According to HSE06 ΔSCF on r2SCAN+rVV10 geometries, an O atom (bonded to Mo, and to Hf of the surface) of intact adsorbed MoO2Cl2 on hydroxylated monoclinic HfO2(001), with 7.6 bridging OH per nm² (coverage 0.95 per nm²) (remark: not checked against measurements) has an EB(O 1s) − EB(O 1s, O bonded to Mo in MoO2Cl2 gas) of -2.26 eV.

According to transition-state theory on r2SCAN+rVV10, the reaction Si-H + H2 → Si-H + H2 of one molecule with one Si-H bond in amorphous silicon nitride with excess silicon and 13 at.% incorporated H (SiN:H, simulated as Si52N56H16) (at one 1.49 Å bond picked as typical, with the attacked Si bonded to 1 H, 1 N and 2 Si, and the leaving H to 1 Si) (remark: not checked against measurements; the glass is a bond-switching model; other bonds change too; may be several orders of magnitude too high; no tunnelling or back reaction) has a log10 rate coefficient (s⁻¹, molecule already at the bond, 25 °C) of -22.0 and a log₁₀ of the pseudo-first-order rate constant per bond in s⁻¹, in equilibrium with gas at 1 bar and 25 °C of -36.7.

According to PBEsol ΔSCF on r2SCAN+rVV10 geometries, a surface O atom (bonded to Ti, and to Ti of the adsorbate; accepting an H bond from O; 0.1 Å above the adsorbate-free surface's top heavy atom) beside the adsorbed product of the step O-H* + Ti(NEtMe)4 → O-Ti(NEtMe)3* + HNEtMe on hydroxylated anatase TiO2(001) at a terminal OH coverage of 4.7 nm⁻² (coverage 0.78 per nm²) (remark: its lab check passed, but had no case like this; the real surface's full reconstruction is left out; the product may have lower forms) has an O 1s binding energy (referenced to the vacuum level of the adsorbate-free surface, calibrated to one measured line) of 535.64 eV and an oxygen 1s core-electron binding energy shift (ΔCEBE) from the same level in the substrate of -0.04 eV.

At the PBEsol on r2SCAN geometries level, Zn interstitial in hydrogenated amorphous silicon (a-Si:H, 10 at.% H) (charge 0, mean over cells) (remark: not checked against measurements; a learned potential made the glass; a saddle is unconfirmed; a lower path may be missing; may be too low, as a lower state was found) shows an Em for migration 10 Å away from the lowest-energy site of 1.66 eV.